DFT results

crystal, case, method, closest-contact distance r_min from adsorbate H to inhibitor H [angstrom], height of the precursor's Hf relative to the undisturbed layer's topmost non-H atom [angstrom], net Bader charge of the adsorbed molecule [e]
clean (111) surface of copper, "bis(cyclopentadienyl)dimethylhafnium adsorbed on a full inhibitor layer of butanethiol (bound by BuSH → C4H9S* + ½ H2; 6.1 per nm²), less one molecule per cell,, 1.48 nm² surface unit cell", r²SCAN+rVV10, 2.23, 2.7, 0.01